DFT results

DFT (PBE) gives ordered Sn0.25Ge0.75O2 in No. 65 (under uniaxial strain of -3% in the [001] direction) an electron effective mass of 0.21 m₀.

r2SCAN meta-GGA gives TiWO5 in Pm (-2% biaxial strain in the (001) plane) an electron effective mass of 0.66 m₀.

rev-vdW-DF2 predicts that Ge4SSe2Te in No. 6 (under uniaxial strain of +0.5% in the [010] direction) (remark: doubtful) has an electron effective mass of 0.24 m₀.

PBE+D3(BJ) gives alpha-quartz SiO2 in No. 154 an electron effective mass of 0.51 m₀. Experimentally, SiO2 (amorphous) has an electron mass of 0.5 m_e (film, tunnelling effective mass, thermally grown thin oxide, Fowler-Nordheim tunnelling).

DFT (PBEsol) gives HgZn3S3Se in No. 156 (under uniaxial strain of +1% in the [1-100] direction) an electron effective mass of 0.11 m₀.

DFT (PBEsol) predicts that Cs5Cl3Br2 in Cmmm (+1% uniaxial strain along [010]) has an electron effective mass of 0.32 m₀.

GFN1-xTB (tight binding) predicts that WMoS2Se2 in P-6m2 (remark: doubtful: it relaxed to a cell whose proportions differ from the given one's by over 8%) has an electron effective mass of 0.83 m₀.

DFT (PBEsol) predicts that YScAlN3 in No. 44 (remark: doubtful) has an electron effective mass of 0.28 m₀.

DFT (PBE) gives TaVO5 in P21/m (-1% uniaxial strain along [100]) (remark: doubtful) an electron effective mass of 4.63 m₀.

r2SCAN+D3(BJ) predicts that ordered MoS0.5Se1.5 in No. 31 (remark: doubtful) has an electron effective mass of 0.60 m₀.

LDA+U predicts that ordered Hf0.5Zr0.5O2 in No. 166 (cell parameters taken from HfTiO4) has an electron effective mass of 0.72 m₀.

DFT (PBEsol) predicts that InGaScAlS6 in No. 146 has an electron effective mass of 0.39 m₀.

DFT (PBE) predicts that Sc2MgHfO6 in No. 148 (at a pressure of 3 GPa) (remark: doubtful) has an electron effective mass of 1.38 m₀.

SCAN gives CaSrZr2O6 in Cmmm an electron effective mass of 0.56 m₀.

r2SCAN meta-GGA gives CsPbBr2I in Amm2 an electron effective mass of 0.19 m₀.

GFN1-xTB (tight binding) predicts that α-Si3N4 in No. 159 (biaxial ε∥ = +0.8%, (0001) plane) has an electron effective mass of 0.86 m₀. Experiment gives Si3N4 (amorphous) an electron mass of 0.5 m_e (film, approximate value).

DFT-LDA gives HgZn3S2Se2 in No. 25 an electron effective mass of 0.07 m₀.

PBE+D3 gives ordered Se1.5S5.5As in No. 2 (under uniaxial strain of +1.6% in the [001] direction) (remark: doubtful) an electron effective mass of 0.58 m₀.

DFT (PBEsol) gives ordered Al0.5In0.5N in No. 123 (cell parameters taken from ScInN2) an electron effective mass of 0.11 m₀.

DFT (PBEsol) predicts that ScGaSnO5 in No. 10 has an electron effective mass of 0.34 m₀.

DFT-LDA predicts that Ba2CaSn3O9 in No. 123 (cell parameters taken from Ba2CaTi3O9) has an electron effective mass of 0.23 m₀.

DFT (PBEsol) gives Ca2TiZrO6 in No. 123 (at a pressure of 2 GPa) an electron effective mass of 0.57 m₀.

DFT (PBE) gives Pb2HfZrO6 in No. 123 (cell parameters taken from Pb2HfTiO6) an electron effective mass of 0.26 m₀.

DFT (PBEsol) gives BaSrTi2O6 in No. 123 (under uniaxial strain of -1.5% in the [001] direction) an electron effective mass of 0.55 m₀.

DFT (PBEsol) predicts that InGa2P3 in No. 119 has an electron effective mass of 0.10 m₀.

GLLB-SC predicts that PbSnSSe in No. 38 (uniaxial [100] strain of -3%, laterally clamped) has an electron effective mass of 0.22 m₀.

DFT (PBEsol) gives Sr2OCl2 in No. 65 (at a pressure of 6 GPa) an electron effective mass of 0.58 m₀.

PBE+D3(BJ) gives Bi4Se3Te3 in Pm (+0.5% biaxial strain in the (001) plane) (remark: doubtful: the k-points may have missed a band edge, or a crossing of bands) an electron effective mass of 0.15 m₀.

vdW-DF predicts that ordered SnS1.5Se0.5 in No. 44 (under uniaxial strain of -1.2% in the [100] direction) has an electron effective mass of 0.41 m₀.

LDA (VWN) gives monoclinic HfO2 in No. 14 (biaxial ε∥ = -0.5%, (100) plane) an electron effective mass of 1.45 m₀.

GLLB-SC gives Cd2ZnCl6 in No. 12 (ε_biax = +1.6% in the (010) plane, all other strains zero) an electron effective mass of 0.46 m₀.

DFT (PBEsol) predicts that β-PbF2 (biaxial ε∥ = +2.4%, (001) plane) has an electron effective mass of 0.71 m₀.